Calculated properties

HSE06 ΔSCF on r2SCAN+rVV10 geometries predicts that a C atom (bonded to 3 H and N; C-N 1.43 Å) of intact adsorbed Ta(NMe2)5 on pristine monoclinic ZrO2(-111) (0.75 nm⁻² coverage) (remark: not checked against measurements; partly dissociated, with a bond stretched by over 18%) has a core-level C 1s binding-energy shift (relative to C bonded to 3 H and N in gaseous Ta(NMe2)5) of 0.12 eV.